Simulation summary

formula & space group & system & functional & result & measured \\
\hline
InSc$_2$N$_3$ & P$\bar{3}$m1, #164 & +3% isotropic strain within the (0001) plane & GW (G0W0@PBE) & theoretical direct gap E$_g$,dir 3.355 eV & - \\
ordered In$_{0.75}$Ga$_{0.25}$N & Pm, #6 & uniaxial strain ε = +0.8% along [010] & PET-OMat-S (machine-learned potential) & V/N 15.0 A^3/atom & - \\
ordered Si$_{0.5}$Ge$_{0.5}$O$_2$ & Cmmm, #65 & - & GW (G0W0@PBE) & theoretical band-gap energy 5.37 eV & - \\
α-SnO & - & relaxed from Cmce form 2 & rev-vdW-DF2 & enthalpy of formation -1.45 eV per atom & formation enthalpy = -286 kJ/mol, or -1.48 eV/atom (tetragonal) \\
Sn$_8$AuSb & C222, #21 & +4.5% isotropic strain within the (100) plane & PBE & maximum first-shell bond length around tin 3.454 angstrom; (100) out-of-plane strain -4.554 % & - \\
PbHfSr$_2$O$_6$ & P4/m, #83 & - & LAK & hole eff. mass (directional harmonic avg.) 1.253 m_e & - \\
Ga$_3$AsSb$_2$ & I$\bar{4}$m2, #119 & - & PBEsol & V/N 26.6 A^3/atom & - \\
B2 PtAl & Pm-3m & - & PBE & bulk elastic modulus 184 GPa & - \\